DFT results

We ran HSE06 on interstitial H near the interface of amorphous Al2O3 on amorphous SiO2 (0.3 Å into the amorphous SiO2 from interface 2, bonded to 1 O at charge +1, bonded to 1 Al at charge -1) (remark: one site in one model; a metastable level; the H stays a proton, with its electrons on the stack's own atoms; this method missed its lab check; includes rebonding) and found that its vertical transition level relative to the a-Al2O3 valence band maximum, q = 0 → -1 is 5.88 eV, its structural relaxation energy after vertical charging, q = 0 to q = -1 is 3.28 eV, its vertical transition level relative to the a-Al2O3 valence band maximum, q = -1 → 0 is 0.10 eV, its structural relaxation energy after vertical charging, q = -1 to q = 0 is 2.50 eV and its ΔQ = (Σ mi ΔR_i²)^½ between charge states 0 and -1 is 12.6 amu^½ Å.